{"formula": "Al0.25Ga0.75P/Al0.0625Ga0.9375As0.25P0.75 on GaP(001)", "xc": "HSE06 + spin-orbit coupling", "electron barrier from the first layer into the second [eV]": 0.0935, "hole barrier from the first layer into the second [eV]": -0.327, "calculated first layer's gap [eV]": 2.23, "calculated second layer's gap [eV]": 1.99}
{"formula": "CaHfO3/LaSc0.75Ga0.25O3 heterojunction, coherently strained to (001)-oriented SrTiO3", "xc": "a dielectric-dependent hybrid + spin-orbit coupling", "remark": "this method failed a lab check: barrier for electrons", "electron barrier from the first layer into the second [eV]": 0.156}